Simulation summary

the aqueous cleavage of the Si-Si bond of Si(OH)3-Si(SiH3)(GeH3)2 (a cluster model of SiGe) by water, 3 further explicit waters, in pure water, associative path by ωB97M-V/SMD//B3LYP-D4 (remark: this method missed its lab check) => E_elec(RC) rel. to isolated reactants -53.1 kJ mol⁻¹, relative electronic energy of TS1 (Si–O bond forming, separated reactants = 0) -5.5 kJ mol⁻¹, electronic energy of intermediate 1 (adduct) referenced to the infinitely separated reactants -14.3 kJ mol⁻¹, Eel(TS2) − Eel(separated reactants) for Si-Si cleavage and H transfer 22.0 kJ mol⁻¹, electronic energy of the second intermediate (bond cleaved, new group on the central atom) relative to the separated reactants -10.4 kJ mol⁻¹, electronic energy of TS3 (H transfer) relative to the separated reactants -1.4 kJ mol⁻¹
HfF4(100) surface, reaction Hf* + 4 F* + 3 Hacnac(g) → Hf vacancy + HfF(acnac)3(g) + 3 HF(g) (acnac = 4-iminopent-2-en-2-olate) at a top Hf atom (originally bonded to 6 F), 1.52 nm² supercell by ωB97M-V//r2SCAN+rVV10 (remark: r2SCAN+rVV10 missed its lab check on which materials etch) => energy of the overall reaction per atom removed 3.73 eV
diamond-cubic Ge (space group Fd-3m), S on Ge's site next to a vacancy of Ge, at the measured lattice, charge -1, spin 1/2, about Cs symmetry, nucleus: Ge with 4 Ge at 2.45 to 2.46 Å, 4.28 Å from the atom with the most spin, mean of 2 alike by HSE06 (remark: probably depends on the cell's size; sensitive to the k-mesh) => atomic spin population (Voronoi partitioning) 0.020 electrons, Ns↑ − Ns↓ in the atom's PAW sphere 0.002 electrons, p-orbital spin population in the atom's PAW sphere 0.011 electrons
a-SiC:H with 42 at.% H (modeled as Si40C44H60), reaction Si-CH3 + H2S → Si-SH + CH4 of one molecule with one Si-CH3 bond, single 1.85 Å bond chosen for low ETS, 4 C around the attacked Si, 3 H and 1 Si around the leaving C, whose other bonds make 105°, 111° and 116° with this one by PBE0-D3(BJ) on r2SCAN+rVV10 geometries (remark: the glass is a bond-switching model) => theoretical Γ-point band gap of the cell before the molecule is introduced 4.57 eV, theoretical reactant-state energy gap of the cell at the Gamma point (molecule alongside) 4.59 eV, theoretical Γ-point band gap of the cell at the transition state 4.50 eV, theoretical Γ-point band gap of the product supercell 4.55 eV
3C-silicon carbide, magnesium incorporated on the silicon sublattice, M_tot = 3 μ_B at q = +1, M_tot = 2 μ_B at q = 0 by DD-r2SCAN => mass-weighted displacement ΔQ between charge states +1 and 0 0.80 amu^½ Å, largest single-atom relaxation between charge states +1 and 0 0.06 Å
amorphous multicomponent oxide with In, Ga and Zn cations in a mole ratio of 3:2:1, O atom (bonded to 1 In, 1 Ga and 2 Zn; 3.88 Å from the defect) at interstitial H (charge -1; as H on metal; nearest metals In at 1.9 Å, In at 2.2 Å, In at 2.7 Å, In at 2.8 Å and Ga at 2.9 Å) by r2SCAN (remark: such values missed their lab check; a learned potential made the glass; usually not the lowest form at this charge) => electric quadrupole coupling constant C_Q of the O-17 nucleus 2.63 MHz, asymmetry ηQ of the quadrupole coupling tensor 0.84
amorphous Ga-Zn oxide (Ga:Zn = 2:1), Zn atom (bonded to 4 O; to 5 O without the defect; 2.36 Å from the defect) at an O vacancy holding one H (charge +1; as H on metal; the missing O was bonded to 2 Ga and 2 Zn; nearest metals Ga at 2.2 Å, Zn at 2.4 Å, Ga at 2.4 Å, Zn at 2.6 Å and Ga at 3.5 Å) by LAK on r2SCAN geometries (remark: such values missed their lab check; a learned potential made the glass) => ⁶⁷Zn quadrupole coupling constant (C_Q) -23.5 MHz
clean β-Ga2O3(010) surface, surface O atom (bonded to 2 Ga, and to Si of the adsorbate; 0.2 Å above the adsorbate-free surface's top heavy atom) beside reacted SiMe2(NMe2)2 (split into C4H12NSi (on Ga and O) and C2H6N (on Ga)), adsorbed at an areal density of 0.73/nm² by HSE06 ΔSCF on r2SCAN+rVV10 geometries (remark: its lab check passed, but had no case like this; the surface is metastable, as it has a lower form; other products may be lower) => BE(O 1s) relative to E_vac of the surface prior to adsorption (single-line experimental calibration) 537.52 eV, O 1s core-level shift with respect to the substrate line 1.23 eV
a free-standing (-111) film of 6 cation layers cut from monoclinic (P21/c) ZrO2, bare, doped with 1 Y for Zr and 1 interstitial H per 44 Å² cell, dopants in the second cation layer by one-shot HSE06 on r2SCAN+rVV10 orbitals and geometries (remark: the same calculation in r2SCAN+rVV10 missed its lab check) => segregation energy relative to the middle of the film (negative = favorable) 0.030 eV per Y
bare (111) facet of bixbyite-structured Y2O3, reaction YCl3(CO)* + 3 H* (on O) → Y vacancy holding 3 H + YCl3(CO)(g) at a top Y atom (originally bonded to 5 O), 1.94 nm² supercell by RPBE//r2SCAN+rVV10 (remark: not checked against measurements; a state may be metastable) => desorption energy (E_des) of the etch product 4.23 eV
a-In-Zn-O (cation ratio In:Zn = 1:2), H atom (of a hydroxyl; nearest O at 1.000 and 1.71 Å; its O has Zn at 1.96 Å (which has 4 O), Zn at 2.18 Å (5 O), In at 2.28 Å (6 O)) at interstitial H (charge -1; as a hydroxyl; nearest metals Zn at 2.5 Å, Zn at 2.7 Å, In at 2.8 Å, Zn at 2.8 Å and In at 3.1 Å) by LAK on r2SCAN geometries (remark: such values missed their lab check, which had only other elements; a learned potential made the glass; it may ionize in a larger cell; metals trap two of the electrons, and in HSE06 such forms are almost never as stable as charge +1; includes a lasting rearrangement of the glass) => C_Q (e²qQ/h) of ²H 0.192 MHz, asymmetry ηQ of the quadrupole coupling tensor 0.03
N-decorated O vacancy near the interface of amorphous HfO2 on amorphous InGaZn4O7, 0.2 Å into the a-HfO2 from interface 1 by HISS (remark: one site in one model; shallow levels aren't counted; the passivant doesn't stay bonded at the defect; a nearby site is lower; a lower state of another sort isn't counted; includes a wider rearrangement of the stack; a more oxidized form may be more stable) => energetically favored charge state with the Fermi level at the top of the valence band of amorphous InGaZn4O7 5 e
a-In-Zn-O (cation ratio In:Zn = 1:1), O atom (bonded to 2 In and 1 Zn; to 2 In and 2 Zn without the defect; 3.51 Å from the defect) at an O vacancy holding one H (charge +1; as H on metal; the missing O was bonded to 1 In and 3 Zn; nearest metals In at 1.8 Å, Zn at 2.1 Å, Zn at 2.3 Å, Zn at 3.1 Å and Zn at 3.3 Å) by LAK on r2SCAN geometries (remark: such values missed their lab check; a learned potential made the glass; includes a lasting rearrangement of the glass) => electric quadrupole coupling constant C_Q of the O-17 nucleus 4.85 MHz
niobium in place of an ruthenium atom in amorphous Ru46W28N26, averaged over sites by r2SCAN (remark: a learned potential made the glass) => net atomic charge of Nb from Bader analysis 1.43 e, Bader atomic volume of Nb 12.1 Å³, atomic magnetic moment of Nb 0 Bohr magnetons, distance from Nb to its nearest neighbor 2.04 Å
ordered AlSb0.75As0.25 (space group P-43m, no. 215), niobium incorporated on the aluminum sublattice, ordered phase of the alloy by r2SCAN+rVV10 => nearest-neighbour Nb–As distance, charge state +1 2.56 Å, off-centre displacement of the Nb atom at charge +1 0.14 Å, nearest-neighbour Nb–As distance, charge state 0 2.59 Å, off-centre displacement of the Nb atom at charge 0 0.13 Å
gas-phase dissociation Ti(C5Me5)H3 → Ti(C5Me5)H2 + H by PBE0-D3(BJ)//ωB97X-D3(BJ) (remark: not checked against measurements) => dissociation energy at 0 K 2.32 eV
single germanium adatom on a bare NiAl(110) surface by r2SCAN+rVV10 (remark: this method missed its lab check on barriers) => hopping diffusion barrier E_hop along the lowest-barrier direction 0.404 eV, second-lowest directional hopping barrier for surface diffusion 0.589 eV
gaseous Ge(hmds)(OH)⁻, doublet, anion of: (bis(trimethylsilyl)amido)(hydroxo)germanium by ωB97X-D3(BJ) => r(Ge-N) 2.031 Å, r(Ge-O) 1.880 Å, bond angle ∠(N–Ge–O) 93 degrees
interstitial H defect in the near-interface region of an amorphous SiO2/monolayer MoS2 stack, 0.4 Å into monolayer MoS2 from interface 1, bonded to 1 O in charge state +1 and to 1 H in charge state -1 by HSE06+D3(BJ) (remark: one site in one model; its depth differs with its charge) => total spin magnetization in charge state +1 0.00 Bohr magnetons, length of the shortest bond formed by the H atom, with O, charge state +1 0.987 Å, intrinsic atomic orbital (IAO) partial charge of H in charge state +1 0.41 e
amorphous multicomponent oxide with In, Ga and Zn cations in a mole ratio of 10:1:1, In atom (bonded to 5 O; 2.86 Å from the defect) at interstitial H (charge -1; as H on metal; nearest metals In at 1.8 Å, Zn at 2.7 Å, In at 2.9 Å, In at 3.3 Å and Ga at 3.3 Å) by r2SCAN (remark: such values missed their lab check, which had only other elements; a learned potential made the glass; the structure isn't a minimum in HSE06; usually not the lowest form at this charge) => ¹¹⁵In NMR quadrupolar coupling parameter C_Q -188 MHz, asymmetry ηQ of the quadrupole coupling tensor 0.82
WN (space group Pm-3m), O trapped at a vacancy of W, O next to 3 W, host N displaced off the lattice sites by r2SCAN => O LVM energy (lowest of 3 modes, fixed host) 44 meV, O LVM energy (middle of 3 modes, fixed host) 64 meV, highest of the three localised-mode energies of oxygen (frozen host) 68 meV
Si(100)-(2×1):H,OH (one of each per dimer, OH at the same end of every dimer in a row), band of the antisymmetric Mo-O stretch of O bonded to Mo (one mode per cell) at the reacting site before the step O-H* + O-MoO2Cl* → (O)2MoO2* + HCl (earlier: MoO2Cl2 binds at O-H and loses Cl as HCl), 1.2 nm² surface cell by r2SCAN+rVV10 (remark: not checked against measurements) => integrated IR absorption intensity per cell, polarised along the surface normal 40 km/mol
crystalline InAs (F-43m) containing 6.25 Ca_In impurities per hundred In sites (1.1×10²¹ cm⁻³), periodic doping, neutral charge state, lattice vectors held at pristine r2SCAN+rVV10 values, SOC off by TASK on r2SCAN geometries (remark: the same calculation in HSE06 missed its lab check) => blue shift of the absorption edge 0.782 eV, hole optical effective mass 0.646 m_0, Drude plasma frequency 1.54 eV
6-coordinate surface site on α-AlF3(01-12), reaction Al(Me2amd)* + 2 F* → Al vacancy + AlF2(Me2amd)(g) (Me2amd = N,N'-dimethylacetamidinate) at a top Al atom (originally bonded to 6 F), 1.92 nm² supercell by RPBE//r2SCAN+rVV10 (remark: not checked against measurements) => desorption energy (E_des) of the etch product 2.84 eV
[Au(C2H8NO)(OH)(H2O)2]³⁺ ⇌ [Au(C2H6NO)(H2O)2]²⁺ + H2O + H⁺ (aq), ligand, in any protonation state: ethanolamine by PBE0-D3(BJ)/SMD//B3LYP-D4 with no outer waters and a literature proton hydration energy (remark: the same calculation in ωB97M-V/SMD missed its lab check; the method's mean absolute error on like measurements is 4.1 log units; a structure keeps a stray imaginary mode) => pKa value at 25 °C -11.5
reaction Ru(acac)2(CO)2* + H* → Ru(acac)(CO)2* + Hacac* on Al-terminated RuAl(100) precovered with 11.2 H per nm², 1.61 nm² cell, Hacac: acetylacetone (enol), acac: acetylacetonate by RPBE//rev-vdW-DF2 (remark: the barrier may be too low, as DFT didn't follow the whole path; DFT didn't follow the whole path) => reaction barrier referenced to the separately adsorbed reactants 2.20 eV
titanium trialuminide (TiAl3) (space group I4/mmm, no. 139), S bound to the Ti vacancy, S with 3 Ti and 9 Al neighbors, one Al leaving its site to form the antisite Al_Ti, incl. vacancy formation, μ_S from H2S consumed and H2 released, μ_Ti from pure Ti by PBEsol on rescaled r2SCAN geometries (remark: not checked against measurements) => dissolution energy neglecting zero-point vibrations 1.80 eV, E_sol incl. r2SCAN ZPE 1.71 eV
an O vacancy near the interface of Hf0.5Zr0.5O2/SiO2 on Si(001), 2.1 Å into the amorphous SiO2 from interface 2, the first interface of SiO2 with Hf0.5Zr0.5O2, at a site bonded to 2 Si by HSE06 (remark: one site in one model; one charge is only metastable; includes a wider rearrangement of the stack; not converged with the cell's size; this method missed its lab check; includes rebonding) => mass-weighted displacement ΔQ between charge states +1 and 0 25.9 amu^½ Å
a 6-atom Mg cluster on Ru(0001), lowest flat-lying form by r2SCAN+rVV10 (remark: the program warned about an electronic state) => r_min(Mg-Mg) within the cluster 3.04 Å, minimum distance to surface Ru atoms 2.56 Å, net Bader charge of the cluster 6.56 e, net Hirshfeld spin moment of the cluster 0.0 Bohr magnetons, binding energy of the cluster to the surface, relative to the free cluster in the same frozen geometry (positive if bound) 13.47 eV
InP(110) slab, initially bare, with I surface coverage of 4.1 atoms per square nanometre, 1.47 nm² supercell by r2SCAN+rVV10 (remark: a rebuilt layer, which a real surface needn't reach; from a provisional projection) => I-In ICOHP (avg.), added I attached to 1 In -4.55 eV, ICOBI_avg (I–In) for added I with 1 I–In bonds 0.85
GaAl7N8 (space group Cm), Li on Ga's site, an ordered alloy by DD-RSH-CAM => 300 K emission peak width (FWHM) for capture of a CBM electron by the -1 charge state 0.65 eV
H interstitial in amorphous In-Zn-O (In:Zn = 1:3), electron chemical potential at the CBM, ½H2 as the reservoir by HSE06 (relaxed in HSE06) (remark: a learned potential made the glass; the activation energy is too high, to judge by measurements) => sample-to-sample standard deviation of the sum of the lowest formation energy and the long-range migration barrier, charge state +1 0.13 eV